DFT results

Crystal & Symmetry & System & observed & Method & Remark & Result \\
\hline
Sr$_{6}$TeSe$_{2}$S$_{3}$ & No. 12 & n-type carriers & - & r2SCAN with spin–orbit coupling & - & Seebeck coefficient at 600 K (doping 1e+18 per cm³) -583 μV/K; Seebeck coefficient at 600 K (doping 1e+19 per cm³) -386 μV/K; Seebeck coefficient at 600 K (doping 1e+20 per cm³) -197 μV/K; Seebeck coefficient at 600 K (doping 1e+21 per cm³) -56 μV/K \\
fergusonite NbGdO$_{4}$ & - & O 1s photoelectron line & - & HSE06 & - & binding energy from the valence band top 526.36 eV \\
anatase HfO$_{2}$ & - & - & - & r²SCAN & - & vibrational free energy (50 K) 66 meV/atom; vibrational free energy (100 K) 64 meV/atom; vibrational free energy (200 K) 55 meV/atom; vibrational free energy (298 K) 37 meV/atom; vibrational free energy (600 K) -52 meV/atom; vibrational free energy (1000 K) -225 meV/atom \\
MgGeP$_{2}$ & No. 115 & at 600 K & - & r²SCAN & - & median free path (heat carriers) 44 nm; median speed (heat carriers) 3.2 km/s; median lifetime (heat carriers) 13 ps \\
AlNi$_{2}$Zr$_{2}$Sb & No. 122 & holes & - & r2SCAN with spin–orbit coupling & The undoped crystal's own electrons and holes change the coefficient by 10 μV/K or more up to 10¹⁹ per cm³ at 600 K and up to 10²⁰ at 900 K, and the second set's often at heavier doping and lower temperature too. Those values, of which some even have their sign reversed, hang on the gap, and on giving electrons and holes the same relaxation time. HSE06 gives these bands a gap of 0.71 eV & highest power factor over relaxation time (300 K) 23 ×10¹⁰ W/(m K² s); highest power factor over relaxation time (600 K) 36 ×10¹⁰ W/(m K² s); highest power factor over relaxation time (900 K) 40 ×10¹⁰ W/(m K² s) \\
ZnCu$_{2}$SiS$_{4}$ & No. 31 & - & - & r²SCAN & - & band gap's slope at 300 K -0.40 meV/K; band gap's zero point shift -121 meV; band gap's shift at 300 K -187 meV; band gap's change from 0 to 300 K -66 meV; mean electronic permittivity 6.70 \\
OsZrSi & No. 62 & - & - & HSE06 with spin–orbit coupling & - & undoped Seebeck coefficient (300 K) 68 μV/K; undoped Seebeck coefficient (600 K) 26 μV/K; undoped Seebeck coefficient (900 K) -16 μV/K \\
TaSr$_{3}$NaO$_{6}$ & No. 167 & - & - & r²SCAN & - & rms displacement at 298 K (Na, c) 0.076 Å; rms displacement at 298 K (Na, perpendicular to c) 0.111 Å; rms displacement at 298 K (Sr, c) 0.078 Å; rms displacement at 298 K (Sr, perpendicular to c) 0.079 Å; rms displacement at 298 K (Ta, c) 0.060 Å; rms displacement at 298 K (Ta, perpendicular to c) 0.060 Å \\
Zn$_{2}$GeSiP$_{4}$ & No. 82 & - & - & r2SCAN with spin–orbit coupling & - & undoped conductivity over relaxation time (a, 900 K) 0.0013 ×10¹⁸ per Ω m s; undoped conductivity over relaxation time (c, 900 K) 0.0018 ×10¹⁸ per Ω m s \\
lapieite (NiCuSbS$_{3}$) & - & - & - & r²SCAN & signs depend on the cell's orientation & piezoelectric stress coefficient (e14) -0.17 C/m²; piezoelectric stress coefficient (e25) 0.12 C/m²; piezoelectric stress coefficient (e36) -0.07 C/m² \\
ZnCu$_{2}$SiTe$_{2}$Se$_{2}$ & No. 42 & holes & - & r2SCAN with spin–orbit coupling & The undoped crystal's own electrons and holes change the coefficient by 10 μV/K or more up to 10¹⁹ per cm³ at 600 K and up to 10¹⁹ at 900 K, and the second set's often at heavier doping and lower temperature too. Those values, of which some even have their sign reversed, hang on the gap, and on giving electrons and holes the same relaxation time. r2SCAN usually makes a gap too narrow. HSE06 gives these bands a gap of 0.85 eV & highest power factor over relaxation time (with a coefficient of at least 100 microvolt per K, 300 K) 7.7 ×10¹⁰ W/(m K² s) \\
Ba3TeS2 & P-3m1 & holes & - & HSE06 with spin–orbit coupling & - & highest power factor over relaxation time (300 K) 3.6 ×10¹⁰ W/(m K² s); highest power factor over relaxation time (600 K) 7.2 ×10¹⁰ W/(m K² s); highest power factor over relaxation time (900 K) 14 ×10¹⁰ W/(m K² s) \\
Ta$_{2}$Zr$_{3}$C$_{5}$ & No. 166 & - & - & r²SCAN & - & rms displacement along one axis at 298 K (Zr) 0.049 Å; rms displacement along one axis at 298 K (Ta) 0.053 Å; rms displacement along one axis at 298 K (C) 0.059 Å \\
Pt$_{4}$Zr$_{2}$HfSb$_{4}$ & No. 121 & - & - & r²SCAN & - & electronic permittivity 15.7; ionic permittivity 2.66; refractive index 3.96; birefringence 0.058; reflectance below the gap 0.357; electronic polarisability 50.4 Å³ per formula unit \\
skutterudite CoSb$_{3}$ & - & holes & - & HSE06 with spin–orbit coupling & - & highest power factor over relaxation time (300 K) 15 ×10¹⁰ W/(m K² s); highest power factor over relaxation time (600 K) 33 ×10¹⁰ W/(m K² s); highest power factor over relaxation time (900 K) 45 ×10¹⁰ W/(m K² s) \\
sanbornite (BaSi$_{2}$O$_{5}$) & - & - & refractive index = 1.617 (sanbornite (β, orthorhombic), at 589 nm, single value for biaxial crystal) & HSE06 & - & electronic permittivity 2.56; refractive index 1.60; birefringence 0.026; reflectance below the gap 0.053; electronic polarisability 9.87 Å³ per formula unit \\
Ba2Mg2P3 & C2/m & electrons & - & r2SCAN with spin–orbit coupling & The undoped crystal's own electrons and holes change the coefficient by 10 μV/K or more up to 10¹⁸ per cm³ at 600 K and up to 10¹⁹ at 900 K, and the second set's often at heavier doping and lower temperature too. Those values hang on the gap, and on giving electrons and holes the same relaxation time. r2SCAN usually makes a gap too narrow. HSE06 gives these bands a gap of 0.94 eV & Seebeck coefficient at 300 K (doping 1e+18 per cm³) -526 μV/K; Seebeck coefficient at 300 K (doping 1e+19 per cm³) -329 μV/K; Seebeck coefficient at 300 K (doping 1e+20 per cm³) -142 μV/K; Seebeck coefficient at 300 K (doping 1e+21 per cm³) -12 μV/K \\
Bi$_{3}$O$_{3}$S & No. 148 & - & - & r2SCAN with spin–orbit coupling & The undoped crystal's own electrons and holes change the coefficient by 10 μV/K or more up to 10²¹ per cm³ at 300 K, up to 10²¹ at 600 K and up to 10²¹ at 900 K, and the second set's often at heavier doping and lower temperature too. Those values hang on the overlap, and on giving electrons and holes the same relaxation time. r2SCAN can close a real gap. HSE06 gives these bands no gap & undoped carriers of each sign (300 K) 5.3e+20 per cm³; undoped carriers of each sign (600 K) 7.1e+20 per cm³; undoped carriers of each sign (900 K) 9.2e+20 per cm³ \\
CrNaSe$_{2}$ & No. 166 & at 600 K & - & r²SCAN & - & median speed (heat carriers along the best direction) 1.9 km/s; median lifetime (heat carriers along the best direction) 4.1 ps \\
Bi$_{2}$SiO$_{5}$ & No. 15 & - & - & r²SCAN & - & mean on site force constant (Bi) 181 N/m; mean on site force constant (Si) 685 N/m; mean on site force constant (O) 219 N/m \\
ZnSc$_{3}$O & No. 221 & - & - & r²SCAN & - & resistivity rise at 300 K 0.41 % per K; resistivity at 77 K 2.2 μΩ cm; resistivity of 8nm wire along best of three axes at 300 K 39 μΩ cm; current weighted mean free path at 300 K 9.3 nm; Drude lifetime at 300 K 23 fs; electronic thermal conductivity by Wiedemann Franz at 300 K 31 W/(m K) \\
AlSrGeH & No. 156 & - & - & r²SCAN & - & static dielectric constant 17.6 \\
1T-TiTe2 & P-3m1 & - & - & r2SCAN+rVV10 & - & mean linear thermal expansion at 300 K 16.7 ppm/K; fully quasi harmonic thermal expansion at 300 K 19.2 ppm/K; electrons part of thermal expansion -0.1 ppm/K; mean Gruneisen parameter at 300 K 0.93; thermal pressure at 300 K 1.4 MPa/K; zero point swelling 0.46 % of volume \\
Sn$_{2}$SiS$_{4}$ & No. 14 & - & - & r2SCAN+rVV10 and r2SCAN & - & hole Frohlich coupling 2.50; hole polaron binding 62 meV; hole polaron mass 2.0 m_e; mean longitudinal polar phonon 25 meV \\